Calculated properties

Q: What does HSE06+D3(BJ) give for Br substituting for Se (3-fold site) in Sb8Se3 [C2/m] (1 in 9)?
A: The density of states N(E) averaged over approximately EF ± 0.4 eV is 0.203 states/eV per atom.

Q: What does hybrid DFT (HSE06) give for a neutral Pd-on-Au antisite in La5Pd2Au [I4/mcm] (32-atom cell)?
A: The density of states N(E) averaged over approximately EF ± 0.4 eV is 0.881 states/eV per atom.

Q: What does GFN1-xTB (tight binding) give for trigonal SnSi6C [P3m1]?
A: The density of states N(E) averaged over approximately EF ± 0.4 eV is 0.322 states/eV per atom.

Task: estimate the DFT (r2SCAN) result for V6GaN [R-3].
Answer: density of states N(E) averaged over approximately EF ± 0.4 eV 0.862 states/eV per atom